Computed values

[PBEsol+D3] MgCd2HgSe4 in P3m1, No. 156: harmonic average of the effective mass of holes over crystal directions = 0.176 m0
[DFT-PBEsol] KGdTe2 in R-3m: enthalpy of formation = -1.40 eV/atom